Within HSEsol, tetragonal BeNaSb [P4/nmm] is found to have a calculated bandgap of 1.1 eV.
Within an optimally tuned hybrid with spin-orbit coupling, rhombohedral SnLiF3 [R3m] is found to have a calculated bandgap of 6.4 eV.
orthorhombic CoCs2O3 [Cmcm] was studied in r2SCAN+U, where its calculated bandgap equals 1.8 eV.
Within DFT-PBE, cubic Bi4Li3Na5K4 [P-43m] is found to have a calculated bandgap of 0.1 eV.